## indium(II) selenide in R3m
PBEsol, with HSE06's band energies results
remark: not converged
momentum relaxation time of electrons: 110 fs
electron mobility from full matrix elements, along the best axis: 2400 cm²/(V s)
electron mobility in the basal plane: 1200 cm²/(V s)
weighted electron mobility, the mobility times the density-of-states mass to the power 3/2: 66 cm²/(V s)
electron mobility along c, where the crystal is tetragonal, trigonal or hexagonal: 2400 cm²/(V s)

## Ag2 Au2 Se4 Si1 in C2
r2SCAN+rVV10 results
energy above competing phases: 31 meV/atom

## Ga7 Ge1 O12 in R-3
r2SCAN results
net moment: 0.0 μB per atom

## LiTiO2 in Fddd
r2SCAN+U results
energy of formation: -2.9 eV per atom

## inverse spinel magnesium thioindate in Imma
r2SCAN+rVV10 results
net moment: 0.0 μB per atom

## Ba3 Cd3 Mg2 in P6₃/mcm
r2SCAN results
ratio of the second-greatest to the greatest of the three principal plasma energies: 0.81
share of sunlight that a flat surface absorbs: 37 %
transmittance of daylight through a film 10 nm thick: 30 %
plasmonic quality −ε1/ε2 at 555 nm: 0.73
reflectance at 555 nm: 65 %
contrast of the reflectance between polarisations at 555 nm: 5 points

## gallium mononitride
full matrix elements in PBEsol, on HSE06's bands results
hole mobility from full matrix elements: 61 cm²/(V s)

## Sc5Zr2TiN8 in I4/mmm, spin-orbit: if heavy
r2SCAN results
logarithmic mean energy of the phonons that couple: 41.5 meV
London penetration depth without defects in r2SCAN, with any correction for spin-orbit coupling: 42 nm
coherence length without defects in r2SCAN, with any correction for spin-orbit coupling: 1922 nm
spread of the superconducting gap over the Fermi surface in r2SCAN, with any correction for spin-orbit coupling: 281 %
product of λ and the phonons' mean square energy in r2SCAN, with any correction for spin-orbit coupling: 869 meV²